monoclinic HfO2, P-for-O substitution, charge -1, at a 3-fold site of O, C1 symmetry, atom: the defect's P, with 4 Hf and 7 O as neighbours
functional: PBEsol at r2SCAN's lattice
highest local vibrational mode (LVM) frequency with only this atom allowed to move: 505 1/cm

beta-Si3N4, complex formed by a C-for-Si substitution and a missing N atom, charge 0, Cs symmetry, atom: the defect's C, with 3 N as neighbours
functional: HSE06 at r2SCAN's lattice
highest local vibrational mode (LVM) frequency with only this atom allowed to move: 942 1/cm

alpha-quartz SiO2 [P3221], complex formed by an Al-for-Si substitution and a S-for-O substitution, charge 0, C1 symmetry, atom: the defect's Al, with 3 O and 1 S as neighbours
functional: r2SCAN meta-GGA
highest local vibrational mode (LVM) frequency with only this atom allowed to move: 641 1/cm
ν̃_E (intermediate-stiffness axis, all other atoms fixed): 581 1/cm
single-atom vibrational frequency in the softest direction with all other atoms frozen: 325 1/cm

4H-SiC [P63mc], interstitial C next to interstitial H, 4H polytype, charge +1, Cs symmetry, atom: the defect's H, with 1 C as neighbours
functional: r2SCAN meta-GGA
highest local vibrational mode (LVM) frequency with only this atom allowed to move: 2855 1/cm
ν̃_E (intermediate-stiffness axis, all other atoms fixed): 1418 1/cm
single-atom vibrational frequency in the softest direction with all other atoms frozen: 1160 1/cm

AlN, complex formed by a Ge-for-Al substitution and an O-for-N substitution, charge -2, Cs symmetry, atom: the defect's O, with 3 Al as neighbours
functional: r2SCAN meta-GGA
highest local vibrational mode (LVM) frequency with only this atom allowed to move: 651 1/cm
ν̃_E (intermediate-stiffness axis, all other atoms fixed): 630 1/cm
single-atom vibrational frequency in the softest direction with all other atoms frozen: 357 1/cm
highest single-atom vibrational wavenumber in a 72-site cell with one k-point and all other atoms frozen: 622 1/cm

beta-Ga2O3 [C2/m], interstitial O, charge -2, Cs symmetry, atom: the defect's O, with 4 Ga and 3 O as neighbours
functional: r2SCAN meta-GGA
highest local vibrational mode (LVM) frequency with only this atom allowed to move: 520 1/cm
ν̃_E (intermediate-stiffness axis, all other atoms fixed): 465 1/cm
single-atom vibrational frequency in the softest direction with all other atoms frozen: 401 1/cm
highest single-atom vibrational wavenumber in a 80-site cell with one k-point and all other atoms frozen: 515 1/cm

Si, complex formed by substitutional Al and Co in an interstitial position, charge 0, C3v symmetry, atom: the defect's Al, with 4 Si and 1 Co as neighbours
functional: PBEsol at r2SCAN's lattice
remark: further local modes may be missing
Einstein frequency along the stiffest axis (all other atoms fixed, 64-site supercell): 426 1/cm

monoclinic ZrO2, complex formed by a F-for-O substitution and a Si-for-Zr substitution, charge -1, at a 4-fold site of O, C1 symmetry, atom: the defect's Si, with 3 O as neighbours
functional: RPBE at r2SCAN's lattice
highest local vibrational mode (LVM) frequency with only this atom allowed to move: 420 1/cm

zircon-type HfSiO4, complex formed by a F-for-O substitution and a missing O atom, charge +1, C1 symmetry, atom: the defect's F, with 1 Si and 2 Hf as neighbours
functional: r2SCAN meta-GGA
highest local vibrational mode (LVM) frequency with only this atom allowed to move: 462 1/cm
ν̃_E (intermediate-stiffness axis, all other atoms fixed): 290 1/cm
single-atom vibrational frequency in the softest direction with all other atoms frozen: 218 1/cm

GaN, N antisite on the Ga site, charge 0, C3v symmetry, atom: the defect's N, with 3 N as neighbours
functional: r2SCAN meta-GGA
remark: the structure may be metastable in r2SCAN; further local modes may be missing; may depend on the cell's size and k-points
highest local vibrational mode (LVM) frequency with only this atom allowed to move: 582 1/cm
ν̃_E (intermediate-stiffness axis, all other atoms fixed): 529 1/cm
single-atom vibrational frequency in the softest direction with all other atoms frozen: 523 1/cm

alpha-Al2O3, complex formed by a C-for-O substitution and a Si-for-Al substitution, charge -1, C1 symmetry, atom: the defect's C, with 1 Si and 3 Al as neighbours
functional: r2SCAN meta-GGA
highest local vibrational mode (LVM) frequency with only this atom allowed to move: 1045 1/cm
ν̃_E (intermediate-stiffness axis, all other atoms fixed): 876 1/cm
single-atom vibrational frequency in the softest direction with all other atoms frozen: 620 1/cm

cubic Y2O3 [Ia-3], Ge on Y's site next to N on O's site, charge 0, C1 symmetry, atom: the defect's N, with 1 Ge, 3 Y and 2 O as neighbours
functional: r2SCAN meta-GGA
remark: the defect has a further local mode, which wasn't calculated
highest local vibrational mode (LVM) frequency with only this atom allowed to move: 661 1/cm
ν̃_E (intermediate-stiffness axis, all other atoms fixed): 398 1/cm
single-atom vibrational frequency in the softest direction with all other atoms frozen: 391 1/cm

Si2N2O [Cmc21], complex formed by an Al-for-Si substitution and an Al-for-Si substitution, charge -1, C1 symmetry, atom: the defect's Al, with 1 O and 3 N as neighbours
functional: PBEsol at r2SCAN's lattice
highest local vibrational mode (LVM) frequency with only this atom allowed to move: 565 1/cm